Calculated properties

When wurtzite AlN alloyed with Si at 2.08% of the metal sites and C at 2.08% of the non-metal sites (zero pressure, one Al47SiCN47 SQS, single-domain state) is calculated with r2SCAN+rVV10 (remark: not checked against measurements), the piezoelectric constant e33 is 1.51 C/m², the piezoelectric constant e31 is -0.60 C/m², the piezoelectric constant e15 is -0.31 C/m² and the piezoelectric constant e31,f of a clamped film is -1.01 C/m².

When the reaction TiCp(NH)* → Ti(Cp)* + NH* on N/Ti-terminated TiN(100) is calculated with harmonic transition-state theory on r2SCAN+rVV10//rev-vdW-DF2 (remark: the same calculation in rev-vdW-DF2 missed its lab check on barriers; the saddle has no imaginary mode on a rigid slab), the log10 of the forward rate constant in s⁻¹ (200 °C) is -13.5, the log10 of the forward rate constant in s⁻¹ (300 °C) is -8.9, the log10 of the forward rate constant in s⁻¹ (400 °C) is -5.6 and the log10 of the backward rate constant in s⁻¹ (300 °C, per site at unit coverages) is 9.8.

We ran transition-state theory on ωB97M-V//r2SCAN+rVV10 on the reaction O-H* + HfCpCl3 → O-HfCl3* + CpH (HfCpCl3 = trichloro(cyclopentadienyl)hafnium) at a full inhibitor layer of bis(dimethylamino)dimethylsilane (bound by SiMe2(NMe2)2 + H* → SiC4H12N* + C2H7N; 2.1 per nm²) on non-crystalline SiO2 with 4.1 surface OH groups per square nanometer (A = 1.45 nm², P = 10 Pa) (remark: not checked against measurements; an unconfirmed saddle; one patch of a glass that a learned potential made; the separated products may be too high; the slab has a lower form; with estimated vibrations) and found that its log10 of the net rate per site in s⁻¹, ignoring competing reactions (150 °C) is -17.0, its log10 of the net rate per site in s⁻¹, ignoring competing reactions (250 °C) is -14.3 and its log10 of the net rate per site in s⁻¹, ignoring competing reactions (350 °C) is -12.4.

We ran r2SCAN meta-GGA on Pca2₁ ZrO2 with 3.12% C on the cation sites (zero pressure, one Zr31CO64 SQS) (remark: not checked against measurements) and found that its Hill bulk modulus is 197 GPa and its Hill shear modulus is 98 GPa.

When a C atom (bonded to H and 2 O, and to O of the surface) of intact adsorbed HCOOH on clean m-HfO2(-111) (areal coverage of 0.76 per square nanometer) is calculated with r2SCAN on r2SCAN+rVV10 geometries (remark: at best metastable, as a reacted form is lower), the Bader charge of C (ground state) is 1.59 e, the Bader charge of C (with the core hole, counting its charge) is 0.48 e and the adsorbate's gain of Bader electrons with the core hole (which overstates the charge transfer) is 0.74.

When the AsH⁺ + I + 2e⁻ channel in electron ionization of gaseous AsHI is calculated with r2SCAN-D4//ωB97X-D3(BJ) (remark: not checked against measurements), the thermochemical threshold energy at 0 K is 11.94 eV.

We ran LAK on r2SCAN geometries on a Zn atom (bonded to 4 O at 1.95 to 2.08 Å) in amorphous ternary oxide containing gallium and zinc in a mole ratio of 2 to 1 (pristine structure from quench run 1) (remark: such values missed their lab check; a learned potential made the glass) and found that its quadrupole coupling C_Q of ⁶⁷Zn is -10.9 MHz.

When an O atom (bonded to 1 In and 2 Ga; 3.02 Å from the defect) at interstitial H (charge -1; as H on metal; nearest metals In at 1.8 Å, In at 1.9 Å, Zn at 2.6 Å, Ga at 2.8 Å and In at 3.4 Å) in low-density amorphous InGaZnO4 (5.24 g/cm³) is calculated with LAK on r2SCAN geometries (remark: such values missed their lab check; a learned potential made the glass; usually not the lowest form at this charge; includes a lasting rearrangement of the glass), the quadrupole coupling C_Q of ¹⁷O is 4.29 MHz.